First-principles data

With r2SCAN+rVV10, we obtain for Br2 Ge2 H4 O1 in R3m a density of 3.35 g/cc and a cohesive energy (E_coh) of 3.07 eV/atom.
Calculations on Sm2Ti2O7 in P21 with DFT (r2SCAN) (remark: without LO-TO splitting) yield a maximum zone-center phonon frequency (no LO-TO splitting) of 816 cm-1.
Calculations on molybdenum dihydride in P6_3mc with DFT (r2SCAN) yield a highest zone-centre vibrational wavenumber excluding the longitudinal-optical (LO) shift of 1501 cm-1, a lowest optic-mode frequency ω_opt,min of 181 cm-1 and a ν(H) for oscillation in unison with its own images of 1193 cm-1.
With r2SCAN+U, we obtain for TiOF in P4/mmm an average volume per atom of 11.2 A^3/atom.
In experiments on Ga2Se3 (phase not stated), the cohesive energy is 3.37 eV per atom (heats of formation). Calculations on gallium(III) selenide in I-4m2 with r2SCAN+rVV10 yield a density of 4.88 g/cc and a cohesive energy (E_coh) of 3.40 eV/atom.
With DFT (r2SCAN), we obtain for KSrF3 in R3c (remark: without LO-TO splitting) a maximum zone-center phonon frequency (no LO-TO splitting) of 396 cm-1.
Calculations on Be1 C1 N2 in Pc with r2SCAN+rVV10 yield an E_form of -0.63 eV/atom.
Calculations on Ac1 Ga1 O3 in R-3c with a calculation of effective masses (r2SCAN on HSE06's structure, without spin-orbit coupling) yield an averaged hole mass from the r2SCAN meta-GGA of 1.31 mₑ, an electron density-of-states effective mass of 0.33 mₑ, a lightest principal electron mass of 0.31 mₑ, an electron effective mass in the heaviest direction of 0.35 mₑ, an interband spacing to the next-higher band at the electron band edge of 1.17 eV and a hole DOS mass of 6.76 mₑ.
With DFT (r2SCAN), we obtain for Ag2 H3 Li1 S3 in Cm a density of 3.52 g/cc, an energy above the convex hull of competing phases of 41 meV per atom and a cohesive energy (E_coh) of 2.92 eV/atom.
With DFT (r2SCAN), we obtain for lithium tetrafluoroborate in Cmcm a high-frequency dielectric constant of 1.86.
Calculations on o-MAX TiMo2AlC2 with DFT (r2SCAN) yield a minimum over directions of the r2SCAN phonon-limited resistivity ρ at 300 K of 42.86 uOhm cm, a r2SCAN electrical resistivity anisotropy ratio (max/min) of 2.27, an electrical resistivity due to phonon scattering at 77 K, calculated with Ziman's formula and the r2SCAN functional of 5.47 uOhm cm, a phonon-limited temperature coefficient of resistivity α (r2SCAN, 300 K) of 0.409 % per K, a Drude relaxation time at 300 K (r2SCAN) of 8.4 fs and an intraband plasma energy at the r2SCAN level of 3.33 eV.
Calculations on Cu3 K1 Te2 in C2/m with DFT (r2SCAN) yield a density of 5.74 g/cc, an energy above the convex hull of competing phases of 22 meV per atom and a cohesive energy (E_coh) of 3.24 eV/atom.